When Se4 Ta1 V1 in P$\bar{6}$m2 (biaxially strained by -1% in the (0001) plane) is calculated with r²SCAN, the net spin moment is 0.16 Bohr magnetons per atom.

We ran MACE-MPA-0 (machine-learned potential) on Nb4C3 in R-3m and found that its E$_{form}$ is -0.53 eV per atom.

We ran r²SCAN on ThB6 in Pm-3m (+1.6% biaxial strain in the (001) plane) and found that its density ρ is 6.904 g/cm3, its mean nearest-neighbor separation is 1.842 Å, its distance from boron to the closest atom in its first coordination shell is 1.624 Å, its distance from boron to the furthest atom in its first coordination sphere is 1.784 Å and its out-of-plane strain ε$_⊥$ for the (001) orientation is -0.232 %. In the lab, unstrained ThB6 (cubic, Pm-3m) shows a density of 6.99 g/cm³.

When Mg2InGaO5 in P63/mmc is calculated with PBE, the E$_{form}$ is -2.17 eV per atom.